DFT results

| crystal | symmetry | system | method | remark | Voronoi spin population of the atom [electrons] |
|---|---|---|---|---|---|
| hexagonal lanthana | #164 | missing O atom (VO), charge -1, spin 1/2, on the O site with 6 La at a mean 2.73 Å, about C3v symmetry, nucleus: La with 6 O at 2.37 to 2.85 Å, 3.72 Å from the atom with the most spin, mean of 3 alike | r2SCAN on HSE06 geometries | this charge is never the stable one; the defect's images may have set the spin's place | 0.079 |
| α-quartz SiO2 | P3221 | As on Si's site next to P on Si's site, charge +1, spin 1/2, about C1 symmetry, nucleus: P with 4 O at 1.52 to 1.54 Å, part of the defect, 3.14 Å from the atom with the most spin | r2SCAN on HSE06 geometries | this charge is never the stable one | 0.007 |